DFT results

When CsMnS$_3$ [P$\bar{1}$] is calculated with HSE06, the calculated energy gap is 0.00 eV.
When Li$_7$TaO$_6$ [R3] is calculated with GW (G0W0@r²SCAN), the calculated energy gap is 7.27 eV.
When Ca$_{12}$Co$_7$ScO$_{24}$ [C2] is calculated with HSE06, the calculated energy gap is 2.10 eV.
We ran HSE06 on NiMn$_2$S$_4$ [C2/m] and found that its calculated energy gap is 0.00 eV.
When La$_3$RuTl [P6$_3$/m] is calculated with r²SCAN, the calculated energy gap is 0.00 eV.
When Ag$_4$(SO$_4$)Te [P2$_1$3] is calculated with HSE06, the calculated energy gap is 1.82 eV.
When VTe$_4$ [P4/mcc] is calculated with HSE06, the calculated energy gap is 0.24 eV.
We ran r²SCAN+U on Mg$_3$Fe$_2$Si$_3$O$_{12}$ garnet and found that its calculated energy gap is 2.98 eV.
We ran r²SCAN on Mg$_2$Ag$_4$In [P1] and found that its calculated energy gap is 0.00 eV.
When Zr$_3$VPt$_{12}$ [P4/mmm] is calculated with r²SCAN, the calculated energy gap is 0.00 eV.
We ran HSE06 on Tl$_2$CuAsCl$_6$ [Fm$\bar{3}$m] and found that its calculated energy gap is 1.51 eV.
We ran HSE06 on PdPt$_4$Au$_2$ [Cmmm] and found that its calculated energy gap is 0.00 eV.